- trigonal W2MoS6 in P3m1, trigonal, +3% isotropic strain within the (0001) plane: r2SCAN+D3(BJ) strain normal to the (0001) plane -1.521 %
- RuIn3 in P42/mnm, +3% uniaxial strain along [001]: DFT (PBEsol) energy relative to the unstrained cell 4.814 meV/atom, uniaxial stress, positive in tension 2.398 GPa
- Pd3TeSe5 in P3m1: MACE-MPA-0 (machine-learned potential) (remark: doubtful: it includes the strain energy of another functional's geometry) formation energy -0.28 eV/atom
- hexagonal close-packed elemental rhodium, ε_[11-20] = +2.4%, uniaxial: DFT (PBEsol) density of states within about 0.2 eV of the Fermi level 1.772 states/eV per atom, energy relative to the unstrained cell 8.727 meV/atom, uniaxial stress, positive in tension 8.154 GPa
- trigonal TiSiC2 in P3m1, trigonal: DFT (PBEsol) hole mass (harmonic mean over directions) 0.330 m_e
- rhombohedral ordered GaSe0.75S0.25 in R3m, rhombohedral: PET-OMat-S+D3(BJ) (machine-learned potential) lowest optical phonon at the zone centre (negative if imaginary) 19.27 cm⁻¹
- cubic Y4PTe3 in Pm-3m, cubic: DFT (r2SCAN) (remark: doubtful) density of states within about 0.2 eV of the Fermi level 0.426 states/eV per atom
- monoclinic Rb3GaP2 in C2/c, monoclinic, in the K3GaP2 lattice: PBE+D3(BJ) mean electron effective mass 0.32 m_e